crystal; symmetry; system; measured; theory; remark; result
orthorhombic ScIrH3; #63; Mössbauer signal from 193Ir nuclei; -; DFT (r2SCAN); -; "Mössbauer quadrupole splitting of iridium 3.41 mm/s; Ir-site Vzz 22.1 ×10²¹ V/m²; quadrupole asymmetry parameter for iridium 0.09"
rhombohedral SrCaNF; #160; cobalt atom occupying a calcium lattice site, at the defect's most favorable μ limit; -; r2SCAN with HSE06 band edges; -; formation energy E_f of the defect with charge -3 for a Fermi level at the top of the valence band 10.77 eV
rhombohedral germanium telluride (11-20)/lithium zinc nitride (110) junction; -; -; -; r2SCAN+rVV10 with HSE06 band edges; this method missed its lab check; barrier height for electrons going from LiZnN to GeTe 0.00 eV
cubic La12Co6Sn; #204; -; -; DFT (r2SCAN); -; Curie–Weiss temperature 148 K
trigonal PbAs2O6; #162; molybdenum atom occupying an arsenic lattice site; -; hybrid DFT (HSE06); -; "(-/0) CTL above the VBM 2.76 eV; (-/0) CTL below the CBM 1.10 eV"
monoclinic Bi2MnTeO8; #12; -; -; r2SCAN+U; -; "plasma energy ħω_p 1.28 eV; root-mean-square Fermi velocity 2.60 ×10⁵ m/s; figure of merit ρ0λ 80.7 ×10⁻¹⁶ Ω m²; min. plasma freq. 0.63 eV; largest principal value of ωp 1.67 eV; product of resistivity and electron mean free path along the most favourable axis 49.1 ×10⁻¹⁶ Ω m²"
monolayer ZrS3 on 1T-TaS2; -; -; -; r2SCAN+rVV10; -; vacuum level shift on adding the 2D layer -0.095 eV
hexagonal ZnSe; -; one selenium and one zinc atom with their lattice sites swapped, charge: 0; -; DFT (r2SCAN); ends as another defect, in which an exchanged atom lies far from the site that it was given; formation energy of a close antisite pair 5.65 eV
orthorhombic SrHg2; #74; -; -; DFT (r2SCAN); -; "magnitude of the Hg quadrupole coupling constant 299 MHz; maximum mercury nuclear quadrupole resonance (NQR) frequency 150 MHz"
LaCuOTe; P4/nmm; on the r2SCAN structure; band gap = 2.3 eV (ZrCuSiAs type); G₀W₀@HSE06; -; theoretical minimum direct band gap 2.74 eV
tetragonal AgAuIn; #107; -; -; DFT (r2SCAN); -; "Au-site Vzz -14.7 ×10²¹ V/m²; quadrupole asymmetry parameter for gold 0.00; magnitude of the Au quadrupole coupling constant 194 MHz; maximum gold nuclear quadrupole resonance (NQR) frequency 97.1 MHz"
BaCuMnSe3; Cmcm; -; -; r2SCAN + spin-orbit coupling; -; "MCA constant 0.39 MJ/m³; MAE 0.34 meV per magnetic atom; μ₀H_a 2.9 T; κ (magnetic hardness) 2.09; theoretical maximum energy product 22 kJ/m³"